We ran r2SCAN+U+rVV10 on CsMgCrCl6 (space group P312) and found that its hole effective mass in the ab plane is 8.1 m_0 and its m_h* (∥ c) is 27 m_0.

We ran HSE06 on CrIrCl6 (space group C2) and found that its calculated minimum direct band gap is 2.93 eV and its calculated band gap with SOC is 2.73 eV.

When chalcopyrite In0.5Ga0.5Sb is calculated with r2SCAN+rVV10, the energy above the convex hull is 5 meV atom⁻¹, the cohesive energy (E_coh) is 3.02 eV atom⁻¹, the density ρ is 5.66 g/cm^3 and the ΔE_f with SOC is -0.199 eV atom⁻¹.

We ran r²SCAN on Li2CeFeH8 (space group P2/m) and found that its ε_2^inter(3 eV) is 2.3 and its ε_2^inter(5 eV) is 5.1.

We ran r²SCAN on Pt2AuIn (space group P4/mmm) and found that its ε_2^inter(0.5 eV) is 11, its ε_2^inter(0.75 eV) is 28, its ε_2^inter(1 eV) is 60, its ε_2^inter(1.25 eV) is 62, its ε_2^inter(1.5 eV) is 47 and its ε_2^inter(2 eV) is 24.

We ran r²SCAN on CaPd4Si3 (space group P4/mmm) and found that its C11 is 188 GPa, its C12 is 99.4 GPa, its C13 is 102 GPa, its C33 is 230 GPa, its C44 is 55.4 GPa and its C66 is 18.5 GPa.

We ran r2SCAN+rVV10 shifted to the HSE06 gap on ordered Ac2Se0.5S2.5 (space group Immm) and found that its refractive index at 589 nm for light polarized along a is 2.42, its RI at 589 nm (along b) is 2.43 and its n_c(589 nm) is 2.38.

We ran r²SCAN on Ti5Rh6Al (space group Immm) and found that its plasma energy ħω_p is 3.48 eV, its √⟨v_F²⟩ is 3.22 ×10⁵ m/s, its ρ·λ is 14.7 ×10⁻¹⁶ Ω m², its minimum plasma frequency is 2.05 eV, its max. plasma freq. is 4.95 eV and its ρλ product along the best axis is 8.06 ×10⁻¹⁶ Ω m².